compound	space group	system	theory	remark	smallest-magnitude principal value of the ¹⁷O hyperfine tensor [MHz]	¹⁷O A-tensor eigenvalue of intermediate magnitude [MHz]	¹⁷O A-tensor eigenvalue of largest magnitude [MHz]	core-polarisation term of the isotropic ¹⁷O HFCC [MHz]
hexagonal La2O3	P-3m1	Al on La's site next to Y on La's site, charge +1, spin 1/2, about C1 symmetry, nucleus: O with 1 Y at 2.30 Å, 3 La at 2.41 to 2.50 Å and 1 O at 2.47 Å, 2.47 Å from the atom with the most spin	HSE06	a lower, rearranged state exists	-2.12	-2.40	-103	29.0